Ba$_2$STe (R3m, #160) by DFT-r2SCAN → E$_{form}$ -1.93 eV per atom
zinc indium selenide (ZnIn$_2$Se$_4$) (P$\bar{4}$2m, #111) by DFT-r2SCAN → CBM effective mass 0.15 m0
Sr2ZrTiO6 (C2/m), +1.6% biaxial strain in the (001) plane, other dimensions held by r²SCAN+D3(BJ)-ATM → calculated band gap 2.99 eV
CuGaSn (P4/nmm) by optB86b-vdW → E$_{form}$ -0.01 eV per atom
intermetallic SrAuBi (P$\bar{6}$m2, #187) by DFT-HSE06 → calculated band gap 0.00 eV
Sc$_2$Al$_2$AsS$_3$ (Imm2, #44) by optB86b-vdW (remark: doubtful: it includes the strain energy of another functional's geometry) → mixing energy relative to Sc$_4$AsS$_3$ and Al$_4$AsS$_3$ in the I4/mmm structure 91.85 meV atom⁻¹
Pd3Si2 (P-3m1) by DFT-HSE06 → electronic DOS in a window of about ±0.2 eV centered on the Fermi energy 0.412 states/eV per atom
CrNiIrPt (Pmmm) by DFT-HSE06 (remark: doubtful) → volume per atom 13.7 Å^3/atom